Calculated properties

| crystal | symmetry | case | method | result |
|---|---|---|---|---|
| alpha-SrCN$_{2}$ | - | (011) face, terminated by N over SrC | DFT-r2SCAN | outward relaxation of surface N atoms relative to the slab center -0.30 Å |
| SrZn$_{2}$F$_{6}$ | #12 | (20$\bar{1}$) face, terminated by F over Zn | DFT-r2SCAN | outward relaxation of surface F atoms relative to the slab center -0.02 Å |
| LuRu3O9 | P21/m | (100) surface, ending in 2 O (out of 3 O) over 2 Ru, O, O (out of 3 O) and 2 O | DFT-r2SCAN | outward relaxation of surface O atoms relative to the slab center 0.29 Å |
| Y4CuTe2Se | P2/m | (001) surface, ending in half a plane of Te over 2 Y | r2SCAN+rVV10 | outward relaxation of surface Te atoms relative to the slab center -0.03 Å |
| CoSc$_{7}$I$_{12}$ | #148 | (11$\bar{2}$0) face, terminated by I over I, I and Sc | r2SCAN+rVV10 | outward relaxation of surface I atoms relative to the slab center -0.06 Å |
| CaAgO2 | Cmme | (201) surface, ending in O over Ca2Ag2O2 | DFT-r2SCAN | outward relaxation of surface O atoms relative to the slab center -0.02 Å |
| Rb$_{2}$SiF$_{6}$ | #225 | (331) face, terminated by 2 F over Rb | DFT-r2SCAN | outward relaxation of surface F atoms relative to the slab center -0.11 Å |
| TiMoN$_{2}$ | #59 | (001) face, terminated by Mo over 2 N | DFT-r2SCAN | outward relaxation of surface Mo atoms relative to the slab center -0.16 Å |
| CaCo$_{2}$P$_{2}$ | #139 | (101) face, terminated by P over Co | DFT-r2SCAN | outward relaxation of surface P atoms relative to the slab center 0.00 Å |
| SrZn$_{2}$As$_{2}$ | #164 | (10$\bar{1}$2) face, terminated by As over Zn | DFT-r2SCAN | outward relaxation of surface As atoms relative to the slab center 0.03 Å |
| LaCrSe$_{3}$ | #62 | (101) face, terminated by Se over La | DFT-r2SCAN | outward relaxation of surface Se atoms relative to the slab center 0.00 Å |
| hexagonal Laves phase ZrAl$_{2}$ | - | (10$\bar{1}$0) face, terminated by Zr$_{2}$Al over 2 Al | DFT-r2SCAN | outward relaxation of surface Zr atoms relative to the slab center -0.15 Å; outward relaxation of surface Al atoms relative to the slab center 0.17 Å |